Computed values

[r²SCAN+rVV10] trisilylamine adsorbed on clean Ni(111), non-dissociative adsorption, θ = 1.20 nm⁻² (remark: this method missed its lab check; at best metastable, as a reacted form is lower in r2SCAN+rVV10): adsorption energy (negative if bound) = -4.47 eV
[rev-vdW-DF2//r²SCAN+rVV10] BCl3 adsorption complex on OH-covered amorphous Ta2O5, with 4.7 OH groups/nm², non-dissociative adsorption, θ = 0.79 nm⁻² (remark: not checked against measurements; one small patch, and a learned potential made the glass; the surface is metastable, as it has a lower form): adsorption energy (negative if bound) = -1.52 eV
[r²SCAN+rVV10] acetylacetone (enol) adsorbed on bare amorphous Al2O3, non-dissociative adsorption, θ = 0.90 nm⁻² (remark: not checked against measurements; one small patch, and a learned potential made the glass; at best metastable, as a reacted form is lower in r2SCAN+rVV10): adsorption energy (negative if bound) = -2.19 eV
[r²SCAN+rVV10//rev-vdW-DF2] CH3 adsorbed on Al-terminated γ-TiAl(110) precovered with 15.3 Al per nm², surface cell area 1.37 nm² (remark: the same calculation in rev-vdW-DF2 missed its lab check on clean surfaces; the slab's lower magnetic state isn't used): adsorption energy E_ads (negative = bound) = -2.62 eV, weakening of adsorption relative to the clean surface (positive if weaker) = -0.93 eV